DFT results

amorphous Si3N4 with 4.3 NH2 and 4.3 NH per nm², reaction N-H* + Mo(NtBu)2(NMe2)2 → N-Mo(NtBu)2(NMe2)* + HNMe2 (Mo(NtBu)2(NMe2)2 = bis(tert-butylimido)bis(dimethylamido)molybdenum), 2.33 nm² cell
functional: r2SCAN+rVV10
remark: its edge-sharing tetrahedra may be unusually reactive; one patch of a glass that a learned potential made; the slab has a lower form
length of the new Mo-N bond in the product: 1.99 Å

CH3C(a) → CH3(a) + C(a), NiSi2(111), Si termination
functional: optB88-vdW//rev-vdW-DF2
remark: not checked against measurements
reaction energy (each species adsorbed separately): 0.33 eV

tantalum disilicide (#181), (10-12) slab, outer planes as cut: Si2/Si/TaSi/Ta at depths of 0.0/0.5/0.9/1.3 Å
functional: r2SCAN+rVV10//rev-vdW-DF2
remark: not checked against measurements
surface energy (at mid-range chemical potentials): 2.22 J/m²

Ge(100)-2×1 saturated with one OH and one H per dimer (OH groups aligned on one side of the row), band of the bend of OH bonded to Ge (mixed with the rock of CH3 bonded to C; the higher in wavenumber of 2 such; one mode per cell) at the reacting site after the step O-H* + Hf(NEtMe)4 → O-Hf(NEtMe)3* + HNEtMe, cell area 1.3 nm²
functional: rev-vdW-DF2
remark: not checked against measurements; the product may have lower forms
infrared intensity (per cell, field normal to the surface): 11 km/mol

Dy2O3 (Ia-3), Mg on Dy's site, on the 8a site with 6 O neighbours at a mean 2.28 Å
functional: r2SCAN with HSE06 band edges + a polaron self-interaction correction
remark: the host's gap may be too narrow; the carriers probably lie mostly on the host's atoms; this method missed its lab check; 4f levels left out
transition level above valence band (0/-1): 1.15 eV
transition level below conduction band (0/-1): 4.31 eV

adsorbate-free AlN(10-10), etch step CH3F(g) → CH3 (on 1 N) + F (on 1 Al) (CH3F breaking its C-F bond), 0.93 nm² surface cell
functional: transition-state theory on r2SCAN+rVV10
remark: not checked against measurements
log10 of the rate of crossing the barrier in s⁻¹ (from the gas at 1 Torr, per free site, 250 °C): 3.3
log10 of the rate of crossing the barrier in s⁻¹ (from the gas at 1 Torr, per free site, 600 °C): 3.3
log10 of the rate constant of crossing the barrier in s⁻¹ (from the adsorbed state, 25 °C): -1.7
log10 of the rate constant of crossing the barrier in s⁻¹ (from the adsorbed state, 250 °C): 4.5
log10 of the rate constant of crossing the barrier in s⁻¹ (from the adsorbed state, 600 °C): 7.8

single gas-phase pair of neutral Y and W atoms, pair energy minus the sum of the isolated-atom energies, lowest state found
functional: scalar-relativistic PBE0
remark: not checked against measurements
interaction energy (0.35 Å apart): 9734.3 eV
interaction energy (0.4 Å apart): 6683.4 eV
interaction energy (0.45 Å apart): 4701.5 eV
interaction energy (0.5 Å apart): 3330.0 eV
interaction energy (0.6 Å apart): 1746.0 eV
interaction energy (0.7 Å apart): 993.2 eV

vacant Mo site on the (211) facet of bcc Mo, in a larger supercell of 165 lattice sites, no surface reconstruction
functional: DFT (PBEsol)
remark: not checked against measurements
formation energy (against the bulk): 0.80 eV